Simulation summary

LAK on r²SCAN geometries gives an O atom (bonded to 3 Ga; 2.95 Å from the defect) at an O vacancy holding one H (charge -1; as H on metal; the missing O was bonded to 1 Ga and 2 Zn; nearest metals Ga at 1.8 Å, Zn at 2.3 Å, Zn at 2.7 Å, In at 3.1 Å and Ga at 3.8 Å) in reduced-density amorphous InGaZnO₄ (ρ = 4.75 g cm⁻³) (remark: such values missed their lab check; a learned potential made the glass; metals trap two of the electrons, and in HSE06 such forms are almost never as stable as charge +1) a C_Q(¹⁷O) of 5.11 MHz.